Calculated properties

compound	space group	system	method	remark	result
InClBr<sub>2</sub>	P1	Te<sub>Cl</sub> center (site 2 of 2), 1 in 8	HSE06+D3(BJ)	doubtful	calculated maximum bandgap in the neighbourhood of the Fermi energy 1.690 eV
SrRuCoAs2	I-4m2	neutral Sr vacancy, 25-atom cell, from the pure elements	r²SCAN	-	formation enthalpy 2.56 eV
Ta<sub>7</sub>NbPb intermetallic	Imm2	-	HSE	-	calculated bandgap 0.00 eV
manganese hafnium arsenide (MnHfAs<sub>2</sub>)	P-3m1	Si<sub>As</sub> center (next to 3 Hf and 3 Mn), 1 in 16	r²SCAN	-	unit-cell parameter a 3.755 angstrom; c-axis length 12.39 angstrom; doped-site bond distance d<sub>avg</sub>, averaged over the 6 nearest neighbours 2.644 angstrom; volumetric strain based on volume per atom -0.456 %